| compound | space group | functional | bulk modulus [GPa] |
|---|---|---|---|
| Cu2ZnAl2 | Pmmn | SevenNet-l3i5 (machine-learned potential) | 105 |